First-principles data

Q: What does DFT-HSE06 give for ZnHf₄GeC₂ (space group P-6m2, #187) (at the lattice parameters of Hf₄AuGeC₂)?
A: The theoretical Eg is 0.00 eV.

Q: What does DFT-HSE06 give for ordered Sc₀.₅In₀.₂₅Al₀.₂₅N (space group P4mm, #99) (+2.25% (001) biaxial strain, out-of-plane dimension fixed)?
A: The theoretical Eg is 1.43 eV.

Task: estimate the DD-PBE0+SOC result for Be2Zn3CdS4Te2 (space group P1).
Answer: theoretical Eg 2.50 eV

Task: estimate the OFR2 result for BaMg3La2 (space group P4/mmm) (-1.5% uniaxial strain along [110]).
Answer: theoretical Eg 0.00 eV

Q: What does HLE17 give for PbIn₂CaCl₆ (space group R3, #146)?
A: The theoretical Eg is 4.24 eV.

Q: What does DFT-HSE06 give for AlCdSbSe (space group R3m, #160) (-3% equibiaxial strain in (0001))?
A: The theoretical Eg is 1.11 eV.

Q: What does DFT-PBEsol give for Sc2Hf2O5Se2 (space group I4/mmm)?
A: The theoretical Eg is 1.29 eV.

Q: What does GW (G0W0 from r²SCAN) give for Cd₄Hg₂S₃Se₃ (space group P3m1, #156) (at the lattice parameters of Hg₂Zn₄S₃Se₃)?
A: The theoretical Eg is 1.11 eV.

Q: What does DFT-HSE06 give for Ba3OS2 (space group P-3m1) (+0.8% uniaxial strain along [1-100])?
A: The theoretical Eg is 3.06 eV.

Q: What does rVV10 give for 2H-WSe2 (space group P63/mmc)?
A: The theoretical Eg is 0.92 eV.
Experimentally, it has a band gap of 1.2 eV (2H, bulk, indirect).

Q: What does DFT (LDA) give for La2S2Se (space group Immm)?
A: The theoretical Eg is 2.00 eV.

Q: What does DFT-HSE06 give for TiZrMo2Si2 (space group I4mm) (on the lattice of TiZrTa2Si2)?
A: The theoretical Eg is 0.00 eV.

Task: estimate the DFT-HSE06 result for Ag₂Sr₂AsPO₈ (space group Amm2, #38) (under uniaxial strain of +2% in the [010] direction).
Answer: theoretical Eg 3.38 eV

Task: estimate the DFT-r2SCAN result for Sr2PtPd3 (space group R-3m) (-1.6% biaxial strain in the (10-10) plane).
Answer: theoretical Eg 0.00 eV

Task: estimate the DFT-r2SCAN result for GaAgSeTe (space group I2₁2₁2₁, #24).
Answer: theoretical Eg 0.79 eV

Q: What does DFT-HSE06 give for Ag₂MgSiS₄ (space group I-42m, #121)?
A: The theoretical Eg is 2.63 eV.